DFT results

anatase TiO2 with 1 Dy for Ti and 1 interstitial H in 16 formula units, lowest arrangement found, stress-free
functional: HSE06 on r2SCAN+rVV10 geometries
remark: the same calculation in r2SCAN+rVV10 missed its lab check; the rutile cell can't hold a distortion that may lower it; the frozen 4f shell biases this method; these methods wrongly put other TiO2 phases below rutile
energy relative to the rutile phase: -83.0 meV per formula unit

α-PbO2-phase TiO2 with 1 B on the Ti sublattice and 1 F on the O sublattice per 16-f.u. supercell, energetically preferred among sampled configurations, mechanically free
functional: r2SCAN+rVV10
remark: this method missed its lab check; the rutile cell can't hold a distortion that may lower it; these methods wrongly put other TiO2 phases below rutile; the α-PbO2-type cell's phonons weren't tested
energy relative to the rutile phase: -2.5 meV per formula unit

anatase TiO2 supercell of 16 formula units with 1 Er and 1 Ta substituting for Ti, energetically preferred among sampled configurations, mechanically free
functional: HSE06 on r2SCAN+rVV10 geometries
remark: the same calculation in r2SCAN+rVV10 missed its lab check; the rutile cell can't hold a distortion that may lower it; the frozen 4f shell biases this method; these methods wrongly put other TiO2 phases below rutile
energy relative to the rutile phase: -85.4 meV per formula unit

anatase TiO2 supercell of 16 formula units with 1 In and 1 P substituting for Ti, energetically preferred among sampled configurations, mechanically free
functional: r2SCAN+rVV10
remark: this method missed its lab check; these methods wrongly put other TiO2 phases below rutile
energy relative to the rutile phase: -12.6 meV per formula unit